Simulation summary

compound & space group & system & theory & remark & surface energy [J/m²] \\
\hline
Zn2GeSiAs4 & P2221 & (010) surface & r2SCAN & - & 0.85 \\
CsAlSeS & P21/c & (110) surface & r2SCAN & - & 0.14 \\
Mg4HgCd4S9 & P3m1 & (11-22) surface & r2SCAN & perhaps lowered by a distortion & 0.61 \\
Hf8C3N2 & C2/m & (20-1) surface & r2SCAN & - & 1.93 \\
Tl2ZrTa2WO11 & P-1, no. 2 & (10-1) surface plane & r2SCAN & - & 0.82 \\
MnRuSn & Pnma & (001) surface & r2SCAN & - & 1.20 \\
Fe3Co4Ni8Ga & I4/mmm, no. 139 & (101) surface plane & r2SCAN & - & 2.40 \\
Ba2WO5 & Cmc21, no. 36 & (112) surface plane & r2SCAN & perhaps lowered by a distortion & 0.58 \\